Calculated properties

## uncovered (0001) face of ruthenium, surface Ru atom (bonded to H and 9 Ru; level with the adsorbate-free surface's top heavy atom; one of 4 alike) beside the adsorbed product of the step Ru(dmbd)(CO)3 → C9H9O3Ru* + H* (Ru(dmbd)(CO)3 dissociates at a C-H bond of one of the diene's methyls; dmbd = 2,3-dimethylbutadiene), 0.99 nm⁻² coverage
RPBE ΔSCF on r²SCAN+rVV10 geometries results
remark: its lab check passed, but had no case like this; the product may have lower forms
Ru 3d5/2 XPS peak position on a Fermi-referenced binding-energy scale calibrated with one measured line: 279.65 eV
Ru 3d5/2 core-level shift with respect to the substrate line: -0.35 eV